ZrN (space group Fm-3m), Na on Zr's site, rich limits set by the pure elements or spontaneous vacancies, ignoring other compounds by PBEsol on r2SCAN geometries (remark: not checked against measurements) -> solution energy (Zr-rich, Na from bulk Na) 2.12 eV, solution energy (N-rich, Na from bulk Na) -0.85 eV
acid-assisted (H3O⁺) Si–N bond breaking by H2O at Si(OH)2-NH in the Si3N4 model ring Si(OH)2NH(SiH2NH) in aqueous medium, extra explicit waters: 3, etchant: 1 M, mechanism: associative by ωB97M-V/SMD//B3LYP-D4 (remark: this method missed its lab check) -> electronic energy of the reactant complex relative to the separated reactants -71.5 kJ/mol, electronic energy of the first transition state relative to the separated reactants (Si-O forms) -58.1 kJ/mol, electronic energy of the first intermediate relative to the separated reactants (adduct) -104.1 kJ/mol, electronic energy of the second intermediate relative to the separated reactants (adduct) -110.7 kJ/mol, electronic energy of the second transition state relative to the separated reactants (Si-N breaks and H transfer) -101.9 kJ/mol, electronic energy of the product complex relative to the separated reactants -190.7 kJ/mol
gallium phosphide (GaP), gallium–phosphorus divacancy (V_{Ga}–V_{P}), minimum-energy configuration at every charge state by DFT-HSE06 (remark: not checked against measurements) -> relaxation volume (charge +1, Fermi level at the valence band top) 5.0 Å³, relaxation volume (charge +1, Fermi level at the conduction band bottom) 1.8 Å³, slope of the formation energy with tensile biaxial strain in the (001) plane (charge +1, Fermi level at the valence band top, minimum over orientations) -66 meV/%, slope of the formation energy with tensile biaxial strain in the (001) plane (charge +1, Fermi level at the valence band top, maximum over orientations) -14 meV/%, slope of the formation energy with tensile strain under uniaxial stress along [110] (charge +1, Fermi level at the valence band top, minimum over orientations) -56 meV/%, slope of the formation energy with tensile strain under uniaxial stress along [110] (charge +1, Fermi level at the valence band top, maximum over orientations) -1 meV/%
unsupported 6-cation-layer (001) slab cleaved from ferroelectric o-HfO2 (Pca21), polar axis along c, 1×2 supercell (52 Å²) with 2 OH⁻ adsorbed on the positive surface and 2 H⁺ on the negative, 1 Zr substituting for Hf in the positive surface's outermost cation layer by one-shot HSE06 on r2SCAN+rVV10 orbitals and geometries (remark: not checked against measurements) -> solution energy (taking up monoclinic ZrO2 and giving off monoclinic HfO2) -0.076 eV per Zr
the gas-phase dissociation GeMe2F⁻ → GeMe2 + F⁻ by ωB97M-V//ωB97X-D3(BJ) (remark: not checked against measurements; a structure keeps a stray imaginary mode) -> dissociation energy at 0 K 2.74 eV
orthorhombic rhodium silicide (RhSi) (space group Pnma), (001) single crystal, transport along [010], fully diffuse surface scattering (p = 0) by r2SCAN + a Boltzmann size-effect model (remark: not checked against measurements; its bulk resistivity comes from a calculation that missed its lab check) -> thin-film resistivity at 295 K (5 nm thick) 33.3 μΩ cm, thin-film resistivity at 295 K (10 nm thick) 28.2 μΩ cm, thin-film resistivity at 295 K (20 nm thick) 25.8 μΩ cm
reaction ZrI4* + SiCl3* → ZrI3* + SiCl3I* on Si-terminated ZrSi2(021) (axes c < a < b) by harmonic transition-state theory on rev-vdW-DF2 (remark: this method missed its lab check on barriers; close to its periodic image, so may depend on the cell's size) -> log10 of the forward rate constant in s⁻¹ (200 °C, per site at unit coverages) 4.0, log10 of the forward rate constant in s⁻¹ (300 °C, per site at unit coverages) 5.3, log10 of the forward rate constant in s⁻¹ (400 °C, per site at unit coverages) 6.2
gas-phase dissociative ionization e⁻ + GeEtCl3 → GeEtCl2⁺ + Cl + 2 e⁻ by r2SCAN-D4//ωB97X-D3(BJ) (remark: not checked against measurements) -> thermochemical threshold energy at 0 K 11.54 eV
amorphous InGaZnO4, O atom (bonded to 2 In and 1 Ga; 3.03 Å from the defect) at an O vacancy (charge +2; the missing O was bonded to 2 In and 2 Ga; nearest metals Ga at 2.2 Å, In at 2.3 Å, Ga at 2.3 Å, In at 2.7 Å and Zn at 3.0 Å) by HSE06 on r2SCAN geometries (remark: such values missed their lab check; a learned potential made the glass; includes a lasting rearrangement of the glass) -> quadrupole coupling C_Q of ¹⁷O 4.59 MHz
CH2CHCHC* dissociation to CHCHCHC* + H* at the (0001) surface of ruthenium by r2SCAN+rVV10//rev-vdW-DF2 (remark: the same calculation in rev-vdW-DF2 missed its lab check) -> activation barrier from the adsorbed reactant 0.24 eV
acidic hydrolysis of SiF3-OSi(NH2)3 (a SiON cluster model) at the Si-O bond by H3O⁺ in aqueous solution, extra explicit waters: 3, etchant: 1 M, mechanism: associative by ωB97M-V/SMD//B3LYP-D4 (remark: this method missed its lab check; the change with temperature is unreliable) -> Gibbs energy barrier at 80 °C (largest rise from the reactants or any minimum reached first) 28.4 kJ/mol, log10 of the Eyring rate per bond in s⁻¹ (80 °C, 1 mol/L of etchant) 8.7, Gibbs energy barrier at 160 °C (largest rise from the reactants or any minimum reached first) 33.1 kJ/mol, log10 of the Eyring rate per bond in s⁻¹ (160 °C, 1 mol/L of etchant) 9.0
Rh(CH2CHCH2)2(CH2CHCH)* → Rh(CH2CHCH2)2* + CH2CHCH* on Rh(211) by r2SCAN+rVV10//rev-vdW-DF2 (remark: the same calculation in rev-vdW-DF2 missed its lab check; the saddle is mainly another motion than the bond's breaking; the slab's lower magnetic state isn't used) -> activation barrier from the adsorbed reactant 0.17 eV
gas-phase dissociation GeH3(OiPr)⁻ → GeH3⁻ + OiPr by ωB97M-V//ωB97X-D3(BJ) (remark: not checked against measurements; the ion is at best metastable) -> dissociation energy at 0 K 1.44 eV
Al(CH3)I2* → AlI2* + CH3* on Mo(321) by harmonic transition-state theory on rev-vdW-DF2 (remark: this method missed its lab check on barriers; a bond is so stretched that an adsorbate may be little more than its pieces; only an estimate, as no saddle converged; a reactant or product has no intact minimum) -> log10 of the backward rate constant in s⁻¹ (300 °C, per site at unit coverages) 4.9
fluorine-terminated m-HfO2(-111) with a F surface density of 18.3 nm⁻², ligand transfer F* + AlCl3 → Cl* + AlFCl2, which hands Cl to a top Hf atom (originally bonded to 5 F and 3 O), 1.31 nm² surface cell by ωB97M-V//r2SCAN+rVV10 (remark: not checked against measurements; other bonds change too; the starting site has a lower form; the surface is metastable, as it has a lower form) -> reaction energy (from the separated reactants to the separated products) 0.20 eV
an isolated pair of neutral Kr and Sr atoms, lowest electronic state found, relative to the separate atoms by scalar-relativistic MP2 (remark: not checked against measurements; less sure, as one determinant describes the pair poorly) -> interaction energy (1.1 Å apart) 138.4 eV, interaction energy (1.2 Å apart) 98.27 eV